First-principles data

crystal & symmetry & functional & Re(ε) at 633 nm & ε″(633 nm) \\
\hline
Fe2LaBa2O7 & I4/mmm & r2SCAN+U & 4.0 & 1.1 \\
In3Y2Ba & P4/mmm & r2SCAN & -2.2 & 20 \\